Computed values

We ran ωB97M-V/SMD//B3LYP-D4 with no outer waters on the aqueous conversion of [Pt(C2O4)(OH)2(H2O)2] (octahedral, singlet, ligand bound by 2 carboxyl O) to [Pt(C2HO4)(OH)3(H2O)2] (octahedral, singlet, ligand bound by 1 carboxyl O, protonated at carboxyl O) (balanced by liquid water; ligand, in any protonation state: oxalate) (remark: not checked against measurements) and found that its standard Gibbs energy change (ΔG°, 25 °C) is 29.7 kJ mol⁻¹.